First-principles data

When the Li-Sn pair (Li_i–Sn_Hf) in monoclinic HfO2 in #14 (charge +1) is calculated with r2SCAN (remark: such values missed their lab check, which had only other elements), the initial-state Hf 4f binding-energy shift from the perfect crystal (one atom 3.0 Å from the defect's centre) is 0.16 eV, the initial-state Hf 4f binding-energy shift from the perfect crystal (mean over 2 atoms 3.4 Å from the defect's centre) is 0.24 eV, the initial-state Hf 4f binding-energy shift from the perfect crystal (one atom 3.6 Å from the defect's centre) is 0.32 eV and the initial-state Hf 4f binding-energy shift from the perfect crystal (one atom 3.7 Å from the defect's centre) is 0.26 eV.
We ran PBEsol on NiSi2 in #225 (fluorite-type structure, in tension along [110], other stresses relaxed) (remark: past the first instability in r2SCAN) and found that its true tensile stress (at 25% tensile strain) is 19.1 GPa.
When a surface Ru atom (bonded to O and 9 Ru, and to C of the adsorbate; 1.0 Å below the adsorbate-free surface's top heavy atom; one of 2 alike) beside reacted ZnEt2 (split into C2H5Zn (on Ru) and C2H5 (on Ru)) on O-precovered Ru(0001) (0.25 ML, hcp sites, 2×2) (coverage 0.57 per nm²) is calculated with r2SCAN+rVV10 (remark: other products may be lower), the bond length Ru-O is 2.05 Å, the shortest bond length Ru-Ru is 2.55 Å, the longest bond length Ru-Ru is 2.87 Å and the bond length Ru-C (to the adsorbate) is 2.18 Å.
We ran RPBE//r2SCAN+rVV10 on the removal of one surface atom as SiF4(g) on initially adsorbate-free β-Si3N4(0001) surface in a rearranged configuration, at an adsorbed HF loading of 6.0/nm² (1.50 nm² cell) (remark: not checked against measurements; a rebuilt layer, which a real surface needn't reach; an upper bound) and found that its removal energy (at the easiest site found, with any ligands taken from the surface) is 6.67 eV.
When interstitial Ti in wurtzite BeO in P63mc is calculated with HSE06 (remark: a lower state may be missing; the guest may have taken a host atom's site; this method missed its lab check on levels), the zero phonon line (hole capture at charge +1) is 5.30 eV, the relaxation energy (hole capture at charge +1) is 1.39 eV, the mean phonon energy (hole capture at charge +1) is 106 meV, the lower bound on the Huang Rhys factor (hole capture at charge +1) is 13.1, the classical barrier to nonradiative capture (hole capture at charge +1) is 2.74 eV and the emission peak if radiative (hole capture at charge +1) is 3.91 eV.
We ran HSE06 on As on Si's site next to S on Si's site in diamond cubic Si in Fd-3m (charge 0, spin 1/2, about Cs symmetry, nucleus: Si with 4 Si at 2.35 to 2.37 Å, 3.75 Å from the atom with the most spin, mean of 2 alike) (remark: the cell is far too small for this state; the isotropic part lacks core polarization) and found that its principal ²⁹Si hyperfine value (smallest in size) is -16.9 MHz, its principal ²⁹Si hyperfine value (middle in size) is -18.1 MHz and its principal ²⁹Si hyperfine value (largest in size) is -20.1 MHz.
We ran HSE06 on the S-Cu pair (SO–CuZn) in B4 OZn (charge 0, spin 1/2, about Cs symmetry, nucleus: O with 1 Cu at 1.91 Å and 3 Zn at 1.96 to 1.98 Å, 1.91 Å from the atom with the most spin, mean of 2 alike) and found that its net p spin on the atom (in its PAW sphere) is 0.056 electrons.
When interstitial Ar (Ar_i) in Ge4SSe3 in #2 (an ordered alloy) is calculated with DD-RSH-CAM (remark: this charge state isn't settled), the distance from the Ar atom to its nearest neighbour, Ge (charge -2) is 2.88 Å.
We ran r2SCAN on a dangling bond of C3≡Si• type near the Al2O3/4H-SiC(0001) interface (0.9 Å into the 4H-SiC from interface 1, the Si face, (0001), of 4H-SiC against Al2O3, total charge -1, reaction: among the atoms of Si-H + H in a bond of the channel, a step that breaks C-H, Si-H, O-Al and Al-O and forms Si-C, Si-H, O-Al, Al-O, Al-H, Al-O, O-Al and Al-H) (remark: one path at one site in one model; a more direct path may be much lower; more than one step, with one saddle converged; only H's modes are counted; not checked against measurements) and found that its zero-point correction to the forward barrier (with hydrogen) is -0.171 eV, its zero-point correction to the forward barrier (with deuterium) is -0.121 eV, its zero-point correction to the reverse barrier (with hydrogen) is -0.065 eV, its zero-point correction to the reverse barrier (with deuterium) is -0.046 eV, its zero-point correction to the reaction energy (with hydrogen) is -0.106 eV and its zero-point correction to the reaction energy (with deuterium) is -0.075 eV.
When a Ga atom (neighbours O at 1.83, 1.94, 2.03 and 2.06 Å; H at 1.62 Å; nearest metal Ga at 3.06 Å; 1.62 Å from the defect) at an O vacancy holding two H (charge 0; as two H on metals; the missing O was bonded to 3 Ga; nearest metals Ga at 1.6 Å, Ga at 2.0 Å, Ga at 2.1 Å, Ga at 3.0 Å and Ga at 3.6 Å) in Ga2O3 with an amorphous structure is calculated with HSE06 ΔSCF on r2SCAN geometries (remark: not checked against measurements; a learned potential made the glass), the core-level Ga 2p binding-energy shift (relative to its element's mean in the defect-free film) is -0.20 eV.
When carbon at the coincidence-lattice interface of copper (111) with the (0001) face of β-phase Si3N4 (one solute atom per 0.50 nm², matched at 9:1 surface cells, rotated by 0°, Si3N4 strained by -0.3% and -0.3%) is calculated with r2SCAN (remark: not checked against measurements; an idealized interface, with no sites tried inside the Si3N4; the fracture surfaces are metastable; the conductor would break within itself first; holds only for this coverage, as the guest rebuilds the face; includes a transfer of charge that parted faces wouldn't have), the free-surface segregation energy from an interstitial site in bulk Cu (negative if bound) (solute on the Si3N4 fracture surface) is -2.02 eV.
We ran r2SCAN ΔSCF on amorphous GaZnO_x (Ga/Zn = 5/1) (defect-free, quenched sample 8) (remark: such values missed their lab check; a learned potential made the glass) and found that its change in the mean binding-energy difference O 1s less Ga 2p (relative to crystalline β-Ga2O3) is -0.09 eV and its change in the mean binding-energy difference O 1s less Zn 2p (relative to crystalline ZnO) is -0.03 eV.
We ran transition-state theory with Eckart tunneling on r2SCAN-D4//ωB97X-D3(BJ) on the gas-phase abstraction Rh(acac)(cod) + CH3 → Rh(CH3C(O)CHC(CH2)O)(cod) + CH4 (acac: acetylacetonate, cod: 1,5-cyclooctadiene) (remark: not checked against measurements) and found that its log10 of the rate constant in cm³ molecule⁻¹ s⁻¹ (100 °C, high-pressure limit) is -15.7, its log10 of the rate constant in cm³ molecule⁻¹ s⁻¹ (200 °C, high-pressure limit) is -15.2, its log10 of the rate constant in cm³ molecule⁻¹ s⁻¹ (300 °C, high-pressure limit) is -14.9 and its log10 of the rate constant in cm³ molecule⁻¹ s⁻¹ (400 °C, high-pressure limit) is -14.6.
We ran rev-vdW-DF2 on the band of the O-C stretch of CH3 bonded to O (one mode per cell) at the reacting site before the step OMe* → O* + CH3* (earlier: OMe is adsorbed alone) on bare Mo(110) (1.1 nm² cell) (remark: not checked against measurements) and found that its infrared intensity (per cell, field normal to the surface) is 44 km/mol.
When the band of the bend of CH bonded to two C and Ru (the 5th highest in wavenumber of 5 such; 3 modes per cell) at the reacting site after the step Ru(EtCp)2 → C14H17Ru* + H* (Ru(EtCp)2 dissociates at a C-H bond of an ethyl's CH3) on bare iridium (111) substrate (1.0 nm² cell) is calculated with r2SCAN+rVV10 (remark: the product may have lower forms), the share of the named motion in the band is 77 %.
We ran PBEsol on the band of the torsion of OH bonded to Si (one mode per cell) at the reacting site before the step O-HfCl3* + tBuOH → O-HfCl2(OtBu)* + HCl (earlier: HfCl4 binds at O-H and loses Cl as HCl) on α-cristobalite SiO2(101) with a single-silanol density of 4.9 nm⁻² (1.6 nm² cell) (remark: not checked against measurements) and found that its infrared intensity (per cell, field normal to the surface) is 4.5 km/mol.
We ran ωB97M-V/C-PCM//B3LYP-D4 on the oxidation of the SiGe model compound Si(GeH3)F2–H at the Si–H bond with HO2⁻ in aqueous solution (3 further explicit waters, etchant at 1 mol/L, multistep oxidation) (remark: this method missed its lab check; the change with temperature is unreliable; probably too high, as this functional overestimates saddles with a long O-O bond) and found that its log10 of the Eyring rate per bond in s⁻¹ (80 °C, 1 mol/L of etchant) is 0.1.
We ran ωB97M-V/SMD//B3LYP-D4 on the third intermediate in the aqueous cleavage of the Si-N bond of Si(NH2)2-NH in the ring Si(NH2)2NH(SiH2NH)3 (a cluster model of silicon nitride) by water (3 further explicit waters, in pure water, associative path; at this point: adduct) and found that its Si-N Wiberg bond order (bond to the leaving group) is 0.37, its intrinsic atomic orbital charge on the central Si is 1.71 e, its intrinsic atomic orbital charge on the leaving N is -0.94 e and its Si-O Wiberg bond order (new bond) is 0.87.
We ran rev-vdW-DF2 on the reaction SiH2Cl2* → SiHCl2* + H* on Co/Si-terminated CoSi(100) precovered with 1.9 (Cp) per nm² (1.56 nm² cell) (remark: this method missed its lab check on clean surfaces' barriers; the clean surface's value is doubtful; the clean surface's cell may differ in width) and found that its energy of the transition state less that on the clean surface, both relative to the gas is -0.25 eV.
When the recoil ejection of Ga from the surface of unterminated amorphous InGaZnO4 (kick along the outward normal to the Ga atom, which has 4 Ga-O bonds to the surface and lies 1.28 Å below the highest atom, 1.16 nm² cell at 0 K, one trajectory after a recoil of 14.85 eV) is calculated with r2SCAN molecular dynamics (remark: a learned potential made the glass), the force pulling the Ga back (at 8.45 fs) is 4.33 eV/Å, the force pulling the Ga back (at 17.68 fs) is 4.79 eV/Å, the force pulling the Ga back (at 26.18 fs) is 4.02 eV/Å, the force pulling the Ga back (at 37.6 fs) is 3.14 eV/Å, the force pulling the Ga back (at 50.47 fs) is 1.76 eV/Å and the force pulling the Ga back (at 62.11 fs) is 1.63 eV/Å.
We ran harmonic transition-state theory on r2SCAN+rVV10//rev-vdW-DF2 on the reaction CoCp2* + H* → Co(Cp)* + CpH* on Co(0001) (remark: the same calculation in rev-vdW-DF2 missed its lab check on barriers; its magnetic state may differ from rev-vdW-DF2's; the path may rise further; a lower path, on which other bonds change too, may exist; an H atom lies under the surface at this top, so a lower path may exist; only an estimate, as no saddle converged) and found that its log10 of the forward rate constant in s⁻¹ (200 °C, per site at unit coverages) is -2.2, its log10 of the forward rate constant in s⁻¹ (300 °C, per site at unit coverages) is 0.2, its log10 of the forward rate constant in s⁻¹ (400 °C, per site at unit coverages) is 2.0 and its log10 of the backward rate constant in s⁻¹ (300 °C, per site at unit coverages) is -8.7.
When the recoil ejection of AlF from the surface of AlN(10-10), with one F on each top Al and one H on each top N (kick along the outward normal to the group AlF as a whole, which has 3 Al-N bonds to the surface and whose Al lies 1.56 Å below the highest atom, 0.93 nm² cell at 0 K, one trajectory after a recoil of 14.74 eV) is calculated with r2SCAN molecular dynamics, the rise of the AlF (at 6.91 fs) is 0.53 Å, the rise of the AlF (at 14.17 fs) is 1.04 Å, the rise of the AlF (at 22.4 fs) is 1.53 Å, the rise of the AlF (at 32.9 fs) is 2.04 Å, the rise of the AlF (at 46.4 fs) is 2.55 Å and the rise of the AlF (at 62.9 fs) is 3.02 Å.
When an ordered monolayer of the carboxylic acid C3H6O2 (R-COOH → RCOO* + ½ H2, R = ethyl) on adsorbate-free Pt(111) surface (3.75 molecules per nm², 1 per cell) is calculated with optB88-vdW on rev-vdW-DF2 geometries (remark: not checked against measurements), the reaction energy per molecule (from the uncoated surface and the gas, negative if favourable) is -0.52 eV.
When an O atom (bonded to 3 In and 1 Ga; 3.29 Å from the defect) at an O vacancy holding one H (charge +1; as H on metal; the missing O was bonded to 3 In and 1 Zn; nearest metals In at 2.2 Å, In at 2.3 Å, Zn at 2.5 Å, In at 2.6 Å and Ga at 3.3 Å) in amorphous oxide with a metal composition of In:Ga:Zn = 4:1:1 is calculated with HSE06 on r2SCAN geometries (remark: such values missed their lab check; a learned potential made the glass; the sign means little, as η is near 1), the quadrupole coupling C_Q of ¹⁷O is 2.18 MHz.